Simulation summary

With LAK + Boltzmann transport with a constant mean free path, we obtain for Sn<sub>5</sub>Li<sub>2</sub> [P4/mbm] (r2SCAN structure) (remark: the same calculation in r2SCAN missed its lab check; a component's sign depends on the scattering that is assumed) an ordinary weak-field Hall coefficient at 295 K (negative if electron-like) (field along a) of 0.473 ×10⁻¹⁰ m³/C, an ordinary weak-field Hall coefficient at 295 K (negative if electron-like) (field along c) of -0.263 ×10⁻¹⁰ m³/C and an ordinary weak-field Hall coefficient at 295 K (negative if electron-like) (averaged over directions) of 0.228 ×10⁻¹⁰ m³/C.

With PBE0-D4//rev-vdW-DF2, we obtain for gaseous Zn4(C5H9O)4(Et)4 in the saturated vapor over solid Zn4(C5H9O)4(Et)4 (C5H9O has SMILES [O-]CC1CCC1) (molecular crystal, space group I41/a, 2 formula units per primitive cell) (remark: the same calculation in rev-vdW-DF2 missed its lab check on differences between like compounds; melting and decomposition are ignored; this method overstates metal-organics' vapor pressures, on average over tenfold) a mole fraction (at the temperature where the vapor pressure is 1 Torr) of 1.

Calculations on a Zn atom (bonded to 3 O and 1 H; to 4 O without the defect; 1.69 Å from the defect) at an O vacancy holding one H (charge +1; as H on metal; the missing O was bonded to 4 Zn; nearest metals Zn at 1.9 Å, Zn at 2.0 Å, Zn at 2.2 Å, Zn at 2.3 Å and Zn at 2.7 Å) in a-InZnO (In:Zn = 1:5) with r2SCAN (remark: such values missed their lab check; a learned potential made the glass) yield a quadrupole coupling C_Q of ⁶⁷Zn of 8.4 MHz and a field-gradient asymmetry η of 0.81.

With RPBE//rev-vdW-DF2, we obtain for the reaction CO* → C* + O* on Si-terminated HfSi(210) (axes b < c < a) (remark: the surface itself rearranges) an activation barrier from the adsorbed reactant of 1.83 eV and an energy of the transition state relative to the gas-phase reactant of 1.00 eV.

With PBEsol, we obtain for the band of the torsion of OH bonded to Si (mixed with the Mo-C stretch of C bonded to Mo and O; one mode per cell) at the reacting site after the step Mo(CO)6 → Mo(CO)5* + CO on α-cristobalite SiO2(101) with 4.9 single silanols per nm² (1.6 nm² cell) (remark: not checked against measurements; the product may have lower forms; less sure, as it couples to atoms that were held) an infrared intensity (per cell, field normal to the surface) of 0.2 km/mol.

With HSE06, we obtain for an N vacancy with added H near the interface of SiO<sub>2</sub> on the polar faces of GaN (5.9 Å into the GaN from interface 2, the N face, (000-1), of GaN against SiO2) (remark: one site in one model; not checked against measurements) a binding energy (positive if bound) relative to a free H atom (charge +1 before and after) of 1.20 eV, a binding energy (positive if bound) relative to a free H atom (charge 0 before and after) of 2.25 eV and a binding energy (positive if bound) relative to a free H atom (Fermi level at the CBM of GaN) of 2.15 eV.

With transition-state theory with Eckart tunneling on CCSD(T)//ωB97X-D3(BJ), we obtain for the gas-phase addition WO2Cl2 + HF → WO(OH)Cl2F (remark: not checked against measurements; part of the path wasn't followed, so the barrier may be higher; may be far slower at low pressure; its basis overbinds saddles with such heavy atoms, so the barrier is probably too low) a log10 of the rate constant in cm³ molecule⁻¹ s⁻¹ (100 °C, high-pressure limit) of -18.9, a log10 of the rate constant in cm³ molecule⁻¹ s⁻¹ (200 °C, high-pressure limit) of -17.7, a log10 of the rate constant in cm³ molecule⁻¹ s⁻¹ (300 °C, high-pressure limit) of -16.9 and a log10 of the rate constant in cm³ molecule⁻¹ s⁻¹ (400 °C, high-pressure limit) of -16.4.

With r2SCAN-D4//ωB97X-D3(BJ), we obtain for gaseous Cr(CO)4(CNMe) (name: tetracarbonyl(methyl isocyanide)chromium) (remark: not checked against measurements) an adiabatic electron affinity of 1.92 eV and an anion vertical detachment energy of 2.32 eV.

With binary-encounter-Bethe (BEB) theory on Hartree-Fock orbitals with an ωB97M-V threshold, we obtain for gaseous CrMe2 (name: dimethylchromium) (remark: not checked against measurements; its ionization threshold is unsure) an electron-impact ionization rate coefficient (Maxwellian electrons, kT = 2 eV) of 6.3e-16 m³/s, an electron-impact ionization rate coefficient (Maxwellian electrons, kT = 3 eV) of 3.7e-15 m³/s and an electron-impact ionization rate coefficient (Maxwellian electrons, kT = 5 eV) of 1.9e-14 m³/s.

Calculations on a complex of gallium on the silicon site and gallium on the silicon site in 4H-silicon carbide (4H polytype, charge 0, on the Si site with 4 C at 1.89 to 1.90 Å) with r2SCAN (remark: such values missed their lab check; the ground state's spin is unsure) yield an initial-state Si 2p binding-energy shift from the perfect crystal (one atom 4.0 Å from the defect's centre) of -0.11 eV, an initial-state Si 2p binding-energy shift from the perfect crystal (mean over 2 atoms 4.1 Å from the defect's centre) of -0.13 eV and an initial-state Si 2p binding-energy shift from the perfect crystal (one atom 4.6 Å from the defect's centre) of -0.01 eV.

Calculations on a single Al atom adsorbed on Cu(100) at a biaxial strain of −1.5% with r2SCAN+rVV10 (remark: not checked against measurements) yield a hopping diffusion barrier in the easiest direction of 0.554 eV and a barrier for exchange with a surface atom of 0.861 eV.

With r2SCAN, we obtain for an In atom (bonded to 5 O; 2.76 Å from the defect) at interstitial H (charge -1; as a hydroxyl; nearest metals Zn at 2.3 Å, Ga at 2.6 Å, In at 2.7 Å, In at 2.7 Å and In at 2.8 Å) in a-In–Ga–Zn–O with cation ratio In:Ga:Zn = 1:2:1 (remark: not checked against measurements; a learned potential made the glass; metals trap two of the electrons, and in HSE06 such forms are almost never as stable as charge +1; includes a lasting rearrangement of the glass; without the cell's charged background, about 0.2 eV higher per unit of positive charge; with the core hole its sign may differ) an initial-state In 1s binding-energy shift (relative to its element's mean in the defect-free film) of -0.27 eV and an initial-state In 1s binding-energy shift (relative to the same atom without the defect) of -0.41 eV.

With r2SCAN on r2SCAN+rVV10 geometries, we obtain for the reaction Sn-O + NH3 → Sn-NH2 + H-O of one molecule with one Sn-O bond in SnO<sub>2</sub> in the amorphous state (at one 2.04 Å bond picked for a low product, with the attacked Sn bonded to 6 O, and the leaving O to 2 Sn at an angle of 141° to the bond) (remark: not checked against measurements; a learned potential made the glass; other bonds change too; the search is unsure in glasses with a metal) an energy of the molecule beside the bond before it reacts (relative to the free gas and the empty glass) of 0.54 eV.

With PBEsol, we obtain for an ordered alloy formed by replacing 1 out of every 16 Ge atoms with Sn in Ge (germanium) [Fd-3m] (neutral Ge15Sn cell of symmetry F-43m, in shear on (111) along [11-2], other stresses relaxed) a true shear stress (at 1.4% shear strain) of 0.50 GPa, a true shear stress (at 3.5% shear strain) of 1.22 GPa, a true shear stress (at 7% shear strain) of 2.28 GPa, a true shear stress (at 10.5% shear strain) of 3.12 GPa, a true shear stress (at 14% shear strain) of 3.72 GPa and a true shear stress (at 17.5% shear strain) of 4.14 GPa.

Calculations on an Al atom (bonded to 4 O at 1.70 to 1.79 Å; 2.1 Å from the defect's centre; 0.2 Å into the amorphous InGaZnO4 from the interface) at an O vacancy (charge +2; 0.2 Å into the amorphous InGaZnO4 from the interface) in a stack of amorphous Al2O3 on amorphous InGaZnO4 with r2SCAN ΔSCF on HSE06 geometries (remark: atoms' shifts narrowly missed their lab check; one small model of the interface; includes a wider rearrangement of the stack; the frozen core made Al's shifts 12% off in test molecules; the band offset between the layers probably has the wrong sign) yield a core-level Al 2p binding-energy shift (relative to the mean line inside the amorphous Al2O3 without the defect) of -0.54 eV.

Calculations on Pd migration by the vacancy mechanism in MoC [P-6m2] (on Mo's site, paired with a vacancy of Mo) with RPBE on r2SCAN geometries (remark: not checked against measurements) yield a solute-vacancy binding energy (positive if they attract) of 0.76 eV.

With r2SCAN, we obtain for an O atom (bonded to 1 In and 3 Ga; 2.58 Å from the defect) at an O vacancy holding one H (charge +1; as H on metal; the missing O was bonded to 1 In and 2 Ga; nearest metals Ga at 1.9 Å, Ga at 2.2 Å, In at 2.8 Å, In at 3.4 Å and In at 3.5 Å) in a-In–Ga–Zn–O with cation ratio In:Ga:Zn = 3:1:1 (remark: such values missed their lab check; a learned potential made the glass) a quadrupole coupling C_Q of ¹⁷O of 2.14 MHz and a field-gradient asymmetry η of 0.21.

With PBEsol on HSE06 geometries, we obtain for Li on Ga's site next to N on O's site in beta-Ga2O3 [C2/m] (charge +1, spin 1, on the Ga site with 4 O at a mean 1.84 Å and the O site with 3 Ga at a mean 1.91 Å, about C1 symmetry, nucleus: N with 1 O at 1.27 Å, 1 Ga at 2.20 Å and 1 Li at 2.36 Å, part of the defect and with the most spin) an isotropic ¹⁴N hyperfine coupling a of 21.4 MHz, an axial ¹⁴N hyperfine coupling b (A∥ = a + 2b) of -18.0 MHz, a quadrupole coupling eQVzz/h of ¹⁴N of 2.22 MHz and a net spin on the atom (in its Voronoi cell) of 1.297 electrons.

With PBEsol on r2SCAN geometries, we obtain for the recoil ejection of SiF from the surface of Si<sub>0.5</sub>Ge<sub>0.5</sub> (100) (2×1) dimer-reconstructed surface, one H per dimer atom, partly F-substituted (0.8 F/nm² in place of H) (kick along the outward normal to the group SiF as a whole, which has 2 Si-Si and 1 Si-Ge bonds to the surface and whose Si lies 1.57 Å below the highest atom, 1.22 nm² cell at 0 K) (remark: not checked against measurements) a frozen-atom removal energy (to take neutral SiF far away with every atom frozen) of 6.23 eV.

Calculations on In on Ru's site in RuTi [Pm-3m] (rich limits set by the pure elements or spontaneous vacancies, ignoring other compounds) with optB86b-vdW on r2SCAN geometries (remark: not checked against measurements) yield a solution energy (Ru-rich, In from bulk In) of 2.22 eV and a solution energy (Ti-rich, In from bulk In) of 0.70 eV.

With r2SCAN with half a core hole, we obtain for an O atom (neighbours Ga at 1.92 Å (which has 4 O), Zn at 1.93 Å (4 O), Zn at 2.10 Å (4 O), Zn at 2.13 Å (4 O)) in a-GaZnO (Ga:Zn = 1:5) (defect-free, quenched sample 5, 1 eV broadening, energy scale calibrated to ZnO's measured peak) (remark: such values missed their lab check; a learned potential made the glass) an onset of the O K-edge absorption (where the cross-section reaches 0.25 Mb) of 532.18 eV, a centroid of the O K-edge absorption (over 528 to 548 eV) of 538.83 eV, a peak energy of the O K-edge absorption (1st of 2 peaks) of 535.4 eV and a peak energy of the O K-edge absorption (2nd of 2 peaks) of 541.6 eV.

With RPBE ΔSCF on r2SCAN+rVV10 geometries, we obtain for a surface Ta atom (bonded to 10 Ta, and to Cl of the adsorbate; level with the adsorbate-free surface's top heavy atom; one of 4 alike) beside reacted SiH2Cl2 (split into SiH (on Ta), H (on Ta) and 2 × Cl (on Ta)) on adsorbate-free Ta(110) (coverage 0.81 per nm²) (remark: its lab check passed, but had no case like this; other products may be lower) a core-level Ta 4f7/2 binding energy (from the Fermi level, calibrated to one measured line) of 22.00 eV and a core-level Ta 4f7/2 binding-energy shift (relative to the substrate's own line) of 0.43 eV.

Calculations on an ordered alloy formed by replacing 1 out of every 8 In atoms with Ga in InP (indium phosphide) [F-43m] (neutral In7GaP8 cell of symmetry F-43m, in tension along [111], other stresses relaxed) with PBEsol yield a true tensile stress (at 1% tensile strain) of 1.11 GPa, a true tensile stress (at 2.5% tensile strain) of 2.74 GPa, a true tensile stress (at 5% tensile strain) of 5.38 GPa, a true tensile stress (at 7.5% tensile strain) of 7.78 GPa, a true tensile stress (at 10% tensile strain) of 9.82 GPa and a true tensile stress (at 12.5% tensile strain) of 11.4 GPa.

With r2SCAN, we obtain for a complex of nitrogen on the selenium site and tantalum on the tungsten site in 2H-tungsten diselenide (2H polytype, at the measured lattice, charge 0) (remark: such values missed their lab check, which had only other elements) an initial-state Se 3d binding-energy shift from the perfect crystal (mean over 2 atoms 4.2 Å from the defect's centre) of -0.06 eV and an initial-state W 4f binding-energy shift from the perfect crystal (one atom 4.2 Å from the defect's centre) of -0.05 eV.

Calculations on cleavage through a sheet of Re on Ir sites in the (111) plane of Ir [Fm-3m] (3.91 Re per nm² or 1 per 4 primitive cells of the plane, neutral cell, cut between atomic planes 2.22 Å apart) with r2SCAN+rVV10 on r2SCAN geometries (remark: not checked against measurements) yield a relaxed work of separation (both faces together) of 6.13 J/m².

Calculations on antipolar orthorhombic (Pbca) ZrO2 with La on 6.25% of the cation sites and Ta on 6.25% of the cation sites (clamped to the polar phase's (001) plane at -2% biaxial strain, in its own lowest orientation, one quasi-random Zr28La2Ta2O64 cell) with PBEsol (remark: not checked against measurements) yield a computed band gap (counting any defect levels) of 3.45 eV.

Calculations on the reaction Ru(EtCp)2* → Ru(EtCp)* + (EtCp)* on Al/Ru-terminated RuAl(110) with rev-vdW-DF2 (remark: this method missed its lab check; the saddle is mainly another motion than the bond's breaking) yield an activation barrier from the adsorbed reactant of 1.91 eV and an energy of the transition state relative to the gas-phase reactant of 0.61 eV.

Calculations on the reaction Ni(dmap)2* → Ni(dmap)* + dmap* on Ni/Si-terminated NiSi(111) precovered with 2.6 N(CH3)2 per nm² (1.54 nm² cell, dmap: 1-dimethylamino-2-propoxide) with RPBE//rev-vdW-DF2 (remark: the layer rearranges into a higher form than its reference, and a lower one may exist; any barrier to entering the layer is left out) yield an energy of the transition state relative to the gas-phase reactant of 0.58 eV.

With PBEsol on HSE06 geometries, we obtain for a complex of scandium on the hafnium site and tungsten on the hafnium site in monoclinic hafnium oxide (charge 0, spin 1/2, about C1 symmetry, nucleus: O with 1 W at 2.13 Å and 3 Hf at 2.17 to 2.28 Å, 2.13 Å from the atom with the most spin) an isotropic ¹⁷O hyperfine coupling a of 0.43 MHz, an axial ¹⁷O hyperfine coupling b (A∥ = a + 2b) of -5.10 MHz, a quadrupole coupling eQVzz/h of ¹⁷O of -2.23 MHz and a net spin on the atom (in its Voronoi cell) of 0.044 electrons.

Calculations on Ti-O bond cleavage in Ti(OH)<sub>3</sub>-OTi(OH)<sub>3</sub> by (COOH)2(aq), with Ti(OH)<sub>3</sub>-OTi(OH)<sub>3</sub> as a model cluster for TiO<sub>2</sub> (3 further explicit waters, etchant at 1 mol/L, a path on which the metal first binds the new group) with LC-ωPBE-D3(BJ)/SMD//B3LYP-D4 (remark: this method missed its lab check; no saddle was found, so a constrained structure stands in for it; includes the metal's uptake of water; the metal may hold too few waters; forms with a further bridge, which can be much lower, were left out) yield a Gibbs energy of the second transition state relative to the separated reactants (Ti-O forms, 25 °C) of -6.9 kJ/mol.

With ωB97M-V/SMD//B3LYP-D4, we obtain for the aqueous cleavage of the Si-H bond of Si-H at a corner of a ten-atom cage cut from silicon and capped with H, as on a (111) face (a cluster model of silicon) by water (helped by NH3) (3 further explicit waters, etchant at 1 mol/L, associative path) (remark: this method missed its lab check) a gas-phase electronic part of the Gibbs energy barrier at 25 °C of 97.7 kJ/mol, a continuum solvation part of the Gibbs energy barrier at 25 °C of -34.9 kJ/mol, a zero-point part of the Gibbs energy barrier at 25 °C of -1.6 kJ/mol, a thermal enthalpy part of the Gibbs energy barrier at 25 °C of 0.4 kJ/mol and an entropic (-TΔS) part of the Gibbs energy barrier at 25 °C of 54.3 kJ/mol.

With r2SCAN+rVV10//rev-vdW-DF2, we obtain for the cleavage reaction H<sub>2</sub>O<sub>2</sub>(a) → 2 OH(a) on the N(CH<sub>3</sub>)<sub>2</sub>-covered Mo(110) facet (4.5 N(CH<sub>3</sub>)<sub>2</sub> per square nanometre) (1.12 nm² cell) (remark: not checked against measurements) a reaction energy (each species adsorbed separately) of -5.66 eV.